DFT results

| formula | space group | system | theory | remark | result |
|---|---|---|---|---|---|
| PbP | R-3m, rhombohedral | - | HSE06+D3(BJ) | - | computed electronic band gap 0.0 eV |
| monoclinic ZnWO4 | - | under biaxial strain of +2% in the (010) plane | HSE12 | - | computed minimum direct band gap 4.969 eV |
| Fe2NiPtGe8 | Immm | on the lattice of Fe2CoNiGe8 | GGA-PBEsol | - | net magnetization 0.1 Bohr magnetons per atom |
| Cr2Se2ClI | Pmm2 | +2% biaxial strain in the (001) plane | r2SCAN+SOC | - | largest local spin magnetic moment μ_spin 3.184 μB; maximum absolute site-resolved orbital moment m_orb 0.020 μB |
| HfFePb | Pnma, orthorhombic | - | GGA-PBEsol | doubtful: the average over energy may be far from the value at the Fermi level itself, and can even change the other way | density of states within about 0.4 eV of the Fermi energy 0.803 states/eV per atom |
| In5GaP6 | P3m1 | -2% biaxial strain in the (0001) plane | WC | - | computed electronic band gap 0.5 eV |
| ZrTi3Pt4In2Sb2 | C2 | on the lattice of ZrTi3Ni4In2Sb2 | r2SCAN0 | - | computed electronic band gap 2.3 eV |
| ThCr2Si2-type NpCo2Si2 | - | - | rMS-RPBEl | doubtful | density of states within about 0.4 eV of the Fermi energy 1.414 states/eV per atom; electron spin polarization in an energy window around EF 65.14 %; largest local spin magnetic moment μ_spin 3.288 μB |
| GaSF | P3m1 | at 1 GPa | DFT-LDA | - | computed electronic band gap 3.1 eV |
| GaAl4As4Sb | Imm2, orthorhombic | under biaxial strain of -1.5% in the (001) plane | HSE | - | computed electronic band gap 1.6 eV |
| SrAl2ZrO6 | P4/mmm, tetragonal | - | GGA-PBEsol | - | a 3.679 Å; unit-cell edge length c 7.378 Å; calculated density 5.467 g/cm3; mean nearest-neighbour distance 1.978 Å |
| InRu2P | Cmcm, orthorhombic | - | r²SCAN | - | calculated density 9.417 g/cm3; mean nearest-neighbour distance 2.448 Å; a 3.088 Å; unit-cell edge length b 13.22 Å; unit-cell edge length c 6.011 Å; ⟨dNN⟩ (In site, 13-fold coordination) 2.980 Å |
| In2AlNAs2 | P-3m1, trigonal | - | r²SCAN | - | volume per atom 18 Å3/atom |
| Ba3As2N | P-62m, hexagonal | - | HSE | - | computed minimum direct band gap 0.906 eV |
| Ta4Pd | I4/m, tetragonal | under an applied pressure of 2.5 GPa | PBEsol+DMFT | - | largest long-lived d-shell local moment in the paramagnetic state 0.029 μB; maximum equal-time d-shell moment 0.864 μB; quasiparticle mass enhancement 1.006 |
| Au3BiTe4 | I4/mmm, tetragonal | - | TM | doubtful: it includes the strain energy of another functional's geometry | heat of formation 0.1 eV/atom |
| Ag2HfTeO6 | R3, rhombohedral | - | r2SCANh | - | computed minimum direct band gap 2.207 eV; optical transition energy (median) 9.707 eV |
| CuO | Cmce, orthorhombic | fixed SnO cell | DFT-LDA | doubtful: it relaxed to a cell whose proportions differ from the given one's by over 8% | net magnetization 0.0 Bohr magnetons per atom |
| Mg2Y3 | P4/mmm, tetragonal | under an applied pressure of 6 GPa | r²SCAN | - | volume per atom 26 Å3/atom |
| SnHgSe2 | - | two-dimensional (2D) nanosheet | PBEsol+D3(BJ) | doubtful | conduction band minimum below the vacuum level 4.3 eV |
| Pt2SnGeSe2 | P21 | - | AM05 | - | computed minimum direct band gap 0.773 eV |
| CrNb2AlC3 | R3m, rhombohedral | fixed TiNb2AlC3 cell | GGA-PBEsol | - | mean nearest-neighbour distance 2.099 Å; ⟨dNN⟩ (Cr site, 3-fold coordination) 1.936 Å |
| Sb3AlN2As2 | P3m1, trigonal | - | HSE | - | computed electronic band gap 0.5 eV |
| Sr2GeO2Te2 | C2/m, monoclinic | - | r²SCAN | - | volume per atom 23 Å3/atom |